Simulation summary

Task: estimate the DFT (PBE) result for HfWC2 [R-3m] (+2% uniaxial strain along [1-100]).
Answer: mean lateral strain ε_lat -0.456 %

Q: What does DFT (PBEsol) give for Hg3Zn3TeS2Se3 [P31m] (remark: doubtful: it includes the strain energy of another functional's geometry)?
A: The formation enthalpy is -0.4 eV atom⁻¹.